Relaxed structures from a DFT study of a P vacancy near the interface of pseudomorphic In0.5Ga0.5P on GaAs(001)

They can include metastable forms and reference structures, such as a clean host or a free molecule. Learned potentials proposed many of the starting structures, and made any amorphous part.

A periodic cell (As96Ga152In40P95, charge -1), relaxed in HSE06:
383
Lattice="11.3359 11.3359 0 -11.3359 11.3359 0 0 0 33.8213" pbc="T T T"
Ga 0.002 0.005 0.635
Ga -2.833 2.84 0.6
Ga 2.834 2.839 0.604
Ga -5.668 5.673 0.633
Ga -0.002 5.675 0.632
Ga 5.668 5.673 0.634
Ga -8.501 8.507 0.603
Ga -2.836 8.507 0.602
Ga 2.831 8.509 0.6
Ga 8.504 8.508 0.597
Ga -5.669 11.341 0.637
Ga -0.003 11.341 0.633
Ga 5.666 11.343 0.623
Ga -2.835 14.175 0.603
Ga 2.836 14.179 0.596
Ga 0.001 17.01 0.63
As 1.407 1.442 2.044
As -1.406 4.235 2.041
As -4.262 7.109 2.043
As 1.406 7.111 2.041
As 7.076 7.111 2.039
As -7.074 9.9 2.045
As -1.407 9.902 2.042
As 4.262 9.905 2.036
As -4.261 12.777 2.044
As 1.408 12.779 2.036
As 7.073 12.778 2.037
As -7.073 15.57 2.042
As -1.404 15.57 2.04
As 4.262 15.571 2.041
As 1.407 18.444 2.042
As -1.406 21.238 2.04
Ga -2.835 5.67 3.441
Ga 2.833 5.671 3.439
Ga -8.503 11.338 3.441
Ga -2.834 11.338 3.442
Ga 2.834 11.34 3.437
Ga 8.5 11.338 3.437
Ga -2.834 17.007 3.438
Ga 2.834 17.006 3.441
Ga -0.002 2.837 3.482
Ga -5.668 8.503 3.484
Ga -0.001 8.504 3.481
Ga 5.667 8.506 3.477
Ga -5.669 14.172 3.482
Ga 0.002 14.172 3.479
Ga 5.667 14.171 3.479
Ga -0.001 19.84 3.48
As -4.247 4.258 4.884
As 1.421 4.26 4.883
As -1.422 7.078 4.884
As 4.247 7.079 4.88
As -9.915 9.926 4.884
As -4.245 9.926 4.885
As 1.423 9.928 4.882
As 7.089 9.928 4.882
As -7.09 12.746 4.883
As -1.419 12.746 4.883
As 4.246 12.746 4.883
As 9.912 12.746 4.883
As -4.245 15.596 4.881
As 1.423 15.594 4.885
As -1.422 18.414 4.883
As 4.246 18.412 4.886
Ga 2.833 2.833 6.303
Ga -0.001 5.667 6.308
Ga 5.667 5.668 6.305
Ga -2.834 8.5 6.306
Ga 2.834 8.501 6.303
Ga 8.501 8.501 6.303
Ga -5.669 11.335 6.307
Ga 0.002 11.335 6.309
Ga 5.667 11.335 6.309
Ga 11.334 11.334 6.307
Ga -2.834 14.169 6.302
Ga 2.834 14.167 6.307
Ga 8.499 14.168 6.307
Ga -0.001 17.002 6.307
Ga 5.667 17 6.311
Ga 2.832 19.836 6.305
As 1.416 1.415 7.725
As -1.416 4.246 7.728
As -4.25 7.082 7.73
As 1.417 7.085 7.727
As 7.084 7.084 7.726
As -7.084 9.914 7.726
As -1.415 9.914 7.729
As 4.252 9.914 7.728
As 1.419 12.75 7.732
As -4.251 12.752 7.725
As 7.082 12.751 7.733
As -7.084 15.584 7.724
As -1.417 15.583 7.727
As 4.252 15.58 7.733
As 1.415 18.419 7.729
As -1.417 21.25 7.728
Ga 0 2.829 9.15
Ga 2.834 5.663 9.149
Ga -8.502 11.332 9.149
Ga -2.835 11.332 9.149
Ga -5.67 14.166 9.148
Ga -2.833 5.663 9.155
Ga -5.669 8.498 9.15
Ga 0 8.497 9.154
Ga 5.667 8.496 9.151
Ga 2.836 11.328 9.157
Ga 8.502 11.33 9.153
Ga -0.003 14.165 9.151
Ga 5.665 14.163 9.162
Ga -2.836 16.999 9.15
Ga 2.831 16.998 9.153
Ga -0.002 19.833 9.152
As -1.413 1.411 10.571
As 1.418 4.243 10.57
As -1.414 7.08 10.577
As 4.252 7.08 10.571
As -4.252 9.913 10.569
As 1.416 9.91 10.578
As 7.085 9.908 10.573
As -7.084 12.749 10.569
As 4.251 12.741 10.586
As -1.42 12.75 10.572
As -4.255 15.58 10.57
As 1.412 15.58 10.574
As 7.088 15.578 10.578
As -1.419 18.415 10.573
As 4.251 18.416 10.57
As 1.418 21.247 10.57
Ga -2.826 2.825 12.002
Ga 0.005 5.658 11.998
Ga -2.835 8.498 11.997
Ga 2.835 8.491 12.002
Ga -11.331 11.33 11.995
Ga -5.669 11.33 11.993
Ga -0.007 11.329 11.995
Ga 5.678 11.321 12.008
Ga -8.502 14.162 11.998
Ga -2.843 14.161 11.998
Ga 2.818 14.155 12.002
Ga -5.672 16.994 11.996
Ga -0.007 16.995 11.999
Ga 5.668 16.999 11.994
Ga -2.837 19.828 12.003
Ga 2.834 19.83 11.997
As -1.409 4.243 13.421
As 4.245 4.248 13.418
As -4.247 7.075 13.416
As 1.429 7.062 13.422
As -7.089 9.919 13.412
As -1.429 9.925 13.417
As 4.245 9.914 13.424
As -9.908 12.735 13.418
As -4.253 12.738 13.418
As 1.392 12.745 13.429
As 7.115 12.725 13.426
As -1.437 15.587 13.419
As 4.249 15.572 13.402
As -4.252 18.401 13.42
As 1.421 18.403 13.413
As -1.416 21.252 13.413
Ga 0.017 2.822 14.835
Ga -2.829 5.659 14.849
Ga -5.669 8.502 14.825
Ga 0 8.495 14.808
Ga 5.665 8.483 14.832
Ga -5.681 14.154 14.83
Ga -0.053 14.153 14.849
Ga 5.678 14.151 14.806
Ga 2.828 16.971 14.838
Ga 0 19.83 14.82
Ga 2.839 5.649 14.877
Ga -8.492 11.327 14.866
Ga -2.845 11.329 14.87
Ga 2.825 11.335 14.85
Ga 8.542 11.327 14.886
Ga -2.85 16.987 14.873
As -1.403 7.097 16.241
As 1.389 9.91 16.241
As 4.262 12.767 16.242
As 1.391 15.548 16.244
As 7.098 15.533 16.238
As -1.411 18.43 16.249
As 4.27 18.392 16.221
As -1.335 1.405 16.301
As 1.429 4.2 16.283
As 4.261 7.086 16.279
As -4.274 9.909 16.271
As 7.082 9.892 16.251
As -7.074 12.757 16.272
As -1.489 12.786 16.312
As -4.286 15.553 16.272
As 1.421 21.214 16.255
Ga 0.01 5.663 17.647
Ga 5.676 11.337 17.649
Ga 5.679 16.963 17.633
Ga -2.797 2.816 17.685
Ga -2.834 8.495 17.675
Ga 2.827 8.522 17.671
Ga -5.673 11.341 17.72
Ga -0.034 11.338 17.651
Ga 2.824 14.156 17.679
Ga -5.677 16.97 17.707
Ga -0.027 16.97 17.654
Ga -2.824 19.838 17.689
Ga 2.83 19.767 17.653
Ga -11.22 11.327 17.75
Ga -8.481 14.137 17.754
Ga -2.975 14.142 17.808
P -4.158 6.937 18.943
P -7.117 9.878 18.922
P -1.423 4.298 18.982
P 1.448 7.049 18.956
P -1.523 10.029 18.976
P 4.194 10.014 18.97
P 9.889 9.996 18.984
P 1.454 12.667 18.971
P 7.161 12.662 18.972
P 4.194 15.65 18.967
P -1.514 15.655 18.987
P -4.196 18.346 18.982
P 1.461 18.295 18.965
P 4.185 4.308 19.054
P -9.671 12.584 19.145
P -4.426 12.748 19.194
In -5.625 8.423 20.343
In 0.09 2.805 20.383
Ga -2.8 5.633 20.403
Ga 2.806 5.722 20.378
In -0.034 8.534 20.373
In 5.67 8.519 20.383
Ga -2.927 11.35 20.412
Ga 2.824 11.341 20.405
Ga 8.533 11.34 20.416
In -0.034 14.154 20.385
In 5.678 14.158 20.372
Ga -2.866 16.995 20.423
Ga 2.832 16.98 20.411
In 0.004 19.803 20.378
Ga -8.178 11.153 20.623
In -6.105 14.162 20.9
P -4.112 4.217 21.8
P 1.559 4.296 21.79
P -1.557 7.114 21.795
P 4.126 7.127 21.804
P -9.782 9.831 21.812
P -4.18 9.886 21.794
P 1.527 9.915 21.802
P 7.226 9.915 21.804
P -1.592 12.771 21.802
P 4.125 12.771 21.802
P 9.836 12.774 21.801
P 1.526 15.549 21.801
P -4.168 15.582 21.814
P -1.554 18.429 21.81
P 4.123 18.416 21.799
In -6.116 11.339 22.69
Ga -8.15 14.363 23
Ga -2.803 2.831 23.224
In 0.005 5.698 23.194
In 5.722 5.753 23.228
Ga -2.872 8.509 23.215
Ga 2.832 8.523 23.228
Ga 8.547 8.546 23.237
In -0.033 11.35 23.184
In 5.679 11.347 23.199
In -11.234 11.375 23.183
Ga -2.929 14.146 23.233
Ga 2.823 14.162 23.234
In -0.035 16.967 23.199
In 5.667 16.986 23.189
Ga 2.803 19.78 23.262
P -4.373 12.657 24.405
P -9.59 12.847 24.439
P -1.502 4.258 24.621
P -4.139 7.063 24.621
P 1.518 7.12 24.637
P -7.209 9.938 24.554
P -1.571 9.937 24.608
P 4.139 9.944 24.632
P 9.87 9.974 24.616
P 1.509 12.747 24.63
P 7.218 12.754 24.627
P -1.579 15.562 24.626
P 4.137 15.58 24.631
P 1.5 18.362 24.645
P 4.179 4.391 24.677
P -4.092 18.488 24.657
In 0.133 2.833 25.925
Ga -2.974 11.361 25.913
Ga -2.822 5.664 26.035
In -5.677 8.528 25.982
In -0.029 8.539 26.033
Ga 2.825 11.348 26.043
Ga -8.481 11.372 25.964
Ga 8.547 11.36 26.036
In -5.663 14.163 25.965
In -0.03 14.168 26.04
In 5.678 14.167 26.04
Ga -2.831 17.012 26.046
In 0.011 19.845 26.041
Ga 2.837 5.739 26.07
In 5.681 8.544 26.056
Ga 2.827 16.983 26.051
P -1.45 1.454 27.4
P 1.546 4.277 27.446
P -4.165 9.935 27.428
P -9.784 9.958 27.418
P -1.614 12.737 27.389
P -7.194 12.769 27.428
P -4.154 15.586 27.431
P 4.139 18.431 27.427
P -4.13 4.261 27.454
P -1.534 7.091 27.453
P 4.147 7.136 27.485
P 1.513 9.944 27.46
P 7.227 9.959 27.462
P 4.139 12.753 27.46
P 1.515 15.578 27.464
P -1.522 18.426 27.462
Ga -2.79 2.844 28.822
Ga 2.846 2.845 28.839
Ga -8.496 8.523 28.828
Ga -2.85 8.519 28.833
In -0.056 11.359 28.847
Ga -2.849 14.176 28.832
In -5.671 5.683 28.869
In 0.002 5.677 28.876
In 5.667 5.671 28.874
Ga 2.827 8.537 28.871
Ga 8.51 8.514 28.856
In -11.318 11.349 28.866
In -5.682 11.352 28.867
In 5.68 11.353 28.892
Ga 2.826 14.168 28.858
In 0.001 17.01 28.893
P -1.533 4.245 30.286
P 4.127 4.243 30.287
P -4.131 7.114 30.28
P 1.54 7.115 30.287
P -7.211 9.912 30.282
P -1.558 9.91 30.279
P 4.13 9.925 30.298
P 9.81 9.917 30.28
P -9.785 12.783 30.282
P -4.134 12.778 30.281
P 1.513 12.77 30.272
P 7.24 12.79 30.271
P -1.551 15.568 30.279
P 4.126 15.578 30.278
P -4.125 18.444 30.282
P 1.551 18.456 30.276
In 0.007 2.841 31.713
Ga -2.835 5.679 31.678
Ga 2.834 5.678 31.684
In -5.671 8.511 31.712
In -0.009 8.514 31.708
In 5.669 8.507 31.713
Ga -8.501 11.345 31.683
Ga -2.844 11.345 31.682
Ga 8.512 11.346 31.679
Ga 2.82 11.351 31.681
In -5.669 14.177 31.715
In -0.007 14.177 31.714
In 5.681 14.181 31.7
Ga -2.835 17.008 31.681
Ga 2.837 17.015 31.678
In 0.007 19.847 31.711
P -4.192 4.343 33.124
P 1.475 4.342 33.128
P -1.476 7.01 33.124
P 4.195 7.009 33.127
P -9.859 10.009 33.128
P -4.198 10.008 33.128
P 1.468 10.009 33.124
P 7.146 10.011 33.119
P -7.141 12.676 33.129
P -1.478 12.674 33.126
P 4.196 12.684 33.113
P 9.868 12.678 33.127
P -4.194 15.676 33.127
P 1.473 15.678 33.12
P -1.47 18.344 33.12
P 4.195 18.344 33.126

A periodic cell (As96Ga152In40P95, charge -2, net moment 1 μB), relaxed in HSE06:
383
Lattice="11.3359 11.3359 0 -11.3359 11.3359 0 0 0 33.8213" pbc="T T T"
Ga -0.006 0.01 0.632
Ga -2.843 2.848 0.598
Ga 2.826 2.844 0.599
Ga -5.677 5.682 0.637
Ga -0.011 5.682 0.629
Ga 5.661 5.677 0.632
Ga -8.508 8.512 0.602
Ga -2.845 8.515 0.604
Ga 2.822 8.515 0.598
Ga 8.497 8.512 0.6
Ga -5.676 11.347 0.634
Ga -0.011 11.348 0.636
Ga 5.657 11.352 0.628
Ga -2.841 14.179 0.602
Ga 2.826 14.186 0.608
Ga -0.004 17.014 0.634
As 1.403 1.444 2.041
As -1.412 4.239 2.04
As -4.267 7.114 2.046
As 1.4 7.114 2.04
As 7.071 7.112 2.04
As -7.077 9.904 2.044
As -1.412 9.905 2.045
As 4.255 9.908 2.037
As -4.266 12.78 2.043
As 1.4 12.782 2.044
As 7.068 12.783 2.039
As -7.078 15.572 2.04
As -1.409 15.572 2.042
As 4.258 15.576 2.047
As 1.404 18.448 2.044
As -1.409 21.24 2.041
Ga -2.838 5.673 3.439
Ga 2.829 5.673 3.434
Ga -8.506 11.34 3.439
Ga -2.838 11.341 3.442
Ga 2.829 11.341 3.438
Ga 8.497 11.341 3.435
Ga -2.837 17.008 3.437
Ga 2.83 17.01 3.443
Ga -0.004 2.839 3.477
Ga -5.673 8.507 3.484
Ga -0.005 8.507 3.48
Ga 5.664 8.508 3.474
Ga -5.672 14.174 3.479
Ga -0.004 14.175 3.483
Ga 5.664 14.175 3.481
Ga -0.003 19.842 3.48
As -4.246 4.259 4.883
As 1.422 4.259 4.879
As -1.422 7.077 4.882
As 4.246 7.078 4.877
As -9.914 9.927 4.883
As -4.246 9.927 4.885
As 1.422 9.927 4.881
As 7.09 9.927 4.878
As -7.09 12.745 4.882
As -1.422 12.745 4.885
As 4.246 12.745 4.881
As 9.914 12.745 4.879
As -4.246 15.595 4.881
As 1.422 15.595 4.885
As -1.422 18.413 4.882
As 4.246 18.414 4.887
Ga -0.001 -0.001 6.304
Ga -2.833 2.831 6.3
Ga 2.834 2.833 6.3
Ga 0.001 5.665 6.303
Ga 5.668 5.667 6.302
Ga -8.502 8.5 6.305
Ga -2.833 8.499 6.303
Ga 2.835 8.498 6.298
Ga 8.501 8.5 6.3
Ga -5.668 11.334 6.307
Ga 0.001 11.333 6.307
Ga 5.669 11.333 6.302
Ga -2.834 14.168 6.303
Ga 2.835 14.167 6.304
Ga 0 17.002 6.307
Ga 5.669 17.001 6.308
As -1.411 4.242 7.722
As -4.246 7.079 7.726
As 1.422 7.079 7.721
As -7.08 9.911 7.726
As -1.411 9.91 7.725
As 4.257 9.908 7.719
As -9.916 12.749 7.723
As -4.248 12.749 7.725
As 1.422 12.746 7.727
As 7.089 12.746 7.721
As -7.081 15.58 7.722
As -1.413 15.579 7.725
As 4.257 15.576 7.727
As -4.248 18.417 7.722
As 1.42 18.416 7.727
As -1.414 21.247 7.723
Ga 0.005 2.826 9.147
Ga -2.826 5.657 9.147
Ga 2.838 5.66 9.146
Ga -5.663 8.493 9.149
Ga 0.007 8.491 9.146
Ga 5.671 8.493 9.147
Ga -8.498 11.328 9.148
Ga -2.829 11.327 9.148
Ga 2.842 11.322 9.146
Ga 8.506 11.328 9.148
Ga -5.665 14.162 9.147
Ga 0.005 14.161 9.148
Ga 5.676 14.157 9.149
Ga -2.831 16.997 9.147
Ga 2.838 16.994 9.149
Ga 0.002 19.83 9.149
As -1.408 1.406 10.565
As 1.425 4.237 10.565
As -1.403 7.07 10.566
As 4.259 7.074 10.566
As -4.242 9.904 10.566
As 1.428 9.9 10.565
As 7.091 9.905 10.566
As -7.077 12.743 10.566
As -1.408 12.741 10.567
As 4.266 12.731 10.566
As -4.245 15.574 10.565
As 1.424 15.571 10.569
As 7.097 15.568 10.565
As -1.412 18.411 10.567
As 4.26 18.408 10.566
As 1.423 21.242 10.566
Ga -2.82 2.819 11.998
Ga 0.012 5.651 11.995
Ga -2.821 8.484 11.989
Ga 2.843 8.483 11.998
Ga -5.66 11.321 11.989
Ga 0.011 11.317 11.986
Ga 5.681 11.316 12.003
Ga 2.846 14.144 11.985
Ga -8.495 14.155 11.994
Ga -2.828 14.155 11.992
Ga -5.663 16.989 11.99
Ga 0.005 16.99 11.99
Ga 5.68 16.985 11.985
Ga -2.83 19.825 11.995
Ga 2.842 19.823 11.992
Ga 0.009 22.66 11.99
As -1.402 4.235 13.416
As -4.227 7.051 13.401
As 1.439 7.052 13.416
As -7.078 9.907 13.405
As -1.403 9.903 13.403
As 4.257 9.9 13.42
As -9.902 12.727 13.409
As -4.235 12.726 13.406
As 1.436 12.722 13.404
As 7.112 12.726 13.418
As -7.079 15.576 13.409
As -1.416 15.578 13.408
As 4.263 15.562 13.395
As -4.24 18.396 13.409
As 1.43 18.396 13.406
As -1.414 21.248 13.406
Ga 0.023 2.813 14.829
Ga -5.651 8.475 14.802
Ga 0.015 8.478 14.816
Ga 5.674 8.467 14.832
Ga -2.818 11.31 14.846
Ga -5.662 14.144 14.815
Ga 0.009 14.145 14.806
Ga 5.688 14.153 14.819
Ga 2.846 16.967 14.832
Ga 0.008 19.826 14.812
Ga -2.815 5.647 14.857
Ga 2.848 5.637 14.87
Ga -8.487 11.316 14.856
Ga 2.842 11.313 14.86
Ga 8.531 11.322 14.873
Ga -2.832 16.985 14.857
As -7.054 7.052 16.211
As -4.236 9.864 16.228
As 7.082 9.883 16.246
As -7.059 12.745 16.247
As -1.393 12.75 16.238
As 4.27 12.76 16.246
As -4.255 15.541 16.247
As 1.41 15.547 16.235
As -1.402 18.427 16.241
As 1.421 21.21 16.242
As -1.359 1.407 16.276
As 1.44 4.189 16.272
As -1.383 7.076 16.252
As 4.28 7.056 16.278
As 1.419 9.871 16.256
As 7.102 15.542 16.256
Ga -5.651 11.287 17.641
Ga 2.854 19.779 17.642
Ga -2.792 2.815 17.699
Ga 0.027 5.636 17.665
Ga -5.645 5.653 17.656
Ga -2.814 8.476 17.689
Ga 2.846 8.466 17.7
Ga -11.257 11.324 17.71
Ga 0 11.309 17.66
Ga 5.678 11.323 17.656
Ga -8.475 14.116 17.734
Ga -2.835 14.136 17.684
Ga 2.838 14.159 17.684
Ga -5.662 16.93 17.707
Ga -0.001 16.981 17.651
Ga -2.826 19.825 17.686
P -7.112 9.898 18.898
P -1.418 4.293 19.006
P -4.172 6.98 18.982
P 1.502 6.957 18.999
P -1.469 9.98 18.985
P 4.201 9.989 18.977
P 9.874 9.992 18.972
P -4.176 12.627 18.951
P 1.472 12.662 18.972
P 7.153 12.66 18.976
P -1.481 15.654 18.968
P 4.198 15.663 18.971
P -4.191 18.322 18.976
P 1.472 18.318 18.958
P -9.737 12.59 19.072
P -7.099 15.562 19.065
In 0.101 2.799 20.415
Ga -2.797 5.656 20.412
In -5.599 8.538 20.405
In 0.006 8.472 20.38
In 5.672 8.485 20.39
Ga -2.887 11.273 20.443
Ga 2.832 11.328 20.412
Ga 8.522 11.332 20.417
In -0.016 14.154 20.389
In 5.678 14.168 20.379
Ga -2.846 16.984 20.423
Ga 2.843 17.013 20.414
In 0.001 19.82 20.382
Ga 2.853 5.599 20.453
Ga -8.228 11.251 20.526
In -5.676 13.969 20.526
P -4.124 4.239 21.804
P -1.543 7.105 21.823
P 4.127 7.096 21.817
P -9.805 9.887 21.777
P 1.534 9.901 21.805
P 7.216 9.899 21.806
P -1.578 12.774 21.794
P 4.125 12.773 21.803
P 9.81 12.775 21.806
P -4.14 15.562 21.805
P 1.537 15.569 21.796
P -1.552 18.431 21.804
P 4.12 18.47 21.789
P 1.662 4.131 21.892
P -4.301 10.076 21.895
In -6.531 12.021 22.651
Ga -2.919 8.595 23.15
Ga -2.826 2.842 23.228
In 0.048 5.632 23.178
In -5.679 5.697 23.18
Ga -8.521 8.545 23.235
Ga 2.827 8.503 23.235
In -11.299 11.345 23.199
In -0.03 11.35 23.182
In 5.67 11.338 23.199
Ga 2.826 14.178 23.232
In -5.673 16.988 23.223
In -0.011 17 23.203
Ga -2.826 19.841 23.243
Ga -2.904 14.142 23.261
Ga -8.253 14.059 23.366
P -7.217 10.123 24.45
P -4.347 12.687 24.437
P -1.545 4.288 24.627
P -4.163 7.136 24.597
P 1.508 7.104 24.64
P 4.133 9.934 24.634
P 9.813 9.942 24.631
P -1.58 9.955 24.604
P 1.515 12.755 24.625
P 7.197 12.757 24.631
P -1.553 15.59 24.625
P 4.134 15.609 24.623
P -4.138 18.426 24.639
P 1.522 18.424 24.624
P 4.135 4.358 24.748
P -9.851 12.789 24.675
In -5.716 8.659 25.891
Ga -2.957 11.408 25.917
Ga -2.864 5.72 26.012
In -0.046 8.542 26.012
In 5.665 8.511 26.048
Ga -8.536 11.344 26.011
Ga 2.82 11.349 26.04
Ga 8.503 11.348 26.046
In -5.637 14.167 26.001
In -0.017 14.185 26.038
In 5.662 14.188 26.034
Ga -2.837 17.007 26.049
Ga 2.83 17.032 26.035
In -0.002 19.846 26.042
In -0.036 2.866 26.06
Ga 2.821 5.744 26.098
P -4.151 4.289 27.447
P -4.172 9.969 27.414
P -7.218 12.775 27.434
P -1.591 12.761 27.407
P 4.147 18.504 27.384
P 1.506 4.291 27.476
P -1.553 7.11 27.451
P 4.128 7.142 27.511
P -9.819 9.939 27.464
P 1.502 9.944 27.454
P 7.192 9.94 27.467
P 4.13 12.764 27.457
P 9.777 12.773 27.482
P -4.148 15.602 27.467
P 1.526 15.609 27.454
P -1.535 18.429 27.466
Ga 2.826 2.85 28.839
In -5.69 5.732 28.837
Ga -8.506 8.521 28.839
Ga -2.872 8.543 28.818
In -0.048 11.369 28.85
Ga -2.841 14.186 28.846
In -0.01 0.02 28.886
Ga -2.862 2.863 28.861
In -0.026 5.7 28.89
In 5.657 5.679 28.887
Ga 8.496 8.514 28.861
Ga 2.812 8.551 28.879
In -5.694 11.367 28.86
In 5.659 11.354 28.89
Ga 2.823 14.189 28.852
In -0.004 17.016 28.889
P 4.111 4.248 30.293
P -1.562 4.257 30.297
P -4.142 7.132 30.275
P 1.523 7.129 30.3
P -7.219 9.921 30.285
P -1.568 9.923 30.274
P 4.114 9.936 30.31
P 9.786 9.918 30.297
P -9.802 12.791 30.291
P -4.14 12.786 30.284
P 1.517 12.785 30.275
P 7.192 12.793 30.301
P -1.548 15.58 30.294
P 4.123 15.609 30.265
P -4.134 18.451 30.297
P 1.543 18.455 30.287
In -0.012 2.851 31.711
Ga -2.855 5.694 31.68
Ga 2.82 5.685 31.683
In -5.681 8.523 31.71
In -0.026 8.53 31.71
In 5.657 8.516 31.717
Ga -8.511 11.35 31.681
Ga -2.851 11.354 31.679
Ga 2.812 11.366 31.688
Ga 8.491 11.352 31.688
In -5.678 14.184 31.711
In -0.007 14.183 31.718
In 5.648 14.203 31.709
Ga -2.839 17.015 31.687
Ga 2.829 17.02 31.682
In -0.003 19.851 31.713
P 1.463 4.347 33.129
P -4.206 4.353 33.129
P -1.488 7.02 33.127
P 4.185 7.014 33.13
P -9.867 10.014 33.13
P -4.203 10.015 33.13
P 1.458 10.019 33.129
P 7.133 10.015 33.131
P -7.148 12.681 33.128
P -1.483 12.68 33.128
P 4.181 12.696 33.127
P 9.855 12.684 33.13
P -4.201 15.679 33.13
P 1.47 15.682 33.129
P -1.476 18.349 33.129
P 4.189 18.352 33.129
